compound & space group & system & experiment & functional & result \\
\hline
AgCu₂P₂ & P1̄ & - & - & r2SCAN+rVV10 & calculated energy band gap 0.0 eV \\
TiBiO₃ & Fd3̄m & - & - & r2SCAN+U+rVV10 & net magnetization 0.0 μB per atom \\
PtIr2O6 & P21/c & - & - & DFT (r2SCAN) & volume per atom 11 Å3/atom \\
MgMo2N4 & R-3m & - & - & AFQMC on cohesion (against r2SCAN) & auxiliary-field quantum Monte Carlo correction to the cohesive energy 0.29 eV per atom \\
Pd₄MnH (115) & Amm2 & - & - & DFT (r2SCAN) & surface energy per unit area 1.3 J/m² \\
Nb₄GaCoTe₄ & Ibam & double counting: fixed, bands: pbesol, kelvin: 600 & - & PBEsol+DMFT at 600 K with a fixed double counting & spectral weight on magnetic ions normalised to the total at the poorer edge of the DMFT energy gap, assigned 0 if there is no gap or a broad band sets it 0.00 % \\
Y₂Si & Pmma & - & - & DFT (r2SCAN) & volume per atom 26 Å3/atom \\
Al₈Mn₄Nb & I4/mmm & - & - & DFT (r2SCAN) & volume per atom 15 Å3/atom \\
zircon-type lutetium phosphate & I4₁/amd & - & density = 6.53 g/cm³ & DFT (r2SCAN) & ρ_calc 6.52 g/cm^3; signed distance to the hull of all other phases (positive above) -177 meV atom⁻¹; E_coh 6.44 eV per atom \\
Co2MnWO6 & R3 & - & - & r2SCAN+U & maximum magnetic moment on an individual atom 4.15 μB; saturation magnetization 0.00 T; magnetic energy difference ΔE = E_other − EFM (lowest-energy other order) -16 meV per magnetic atom \\
bismuth niobate (BiNbO₄) & P2₁3 & - & - & DFT (r2SCAN) & net magnetization 0.0 μB per atom \\
Cd₅Pb₂CaO₈ & I4/mmm & - & - & DFT (r2SCAN) & net magnetization 0.0 μB per atom \\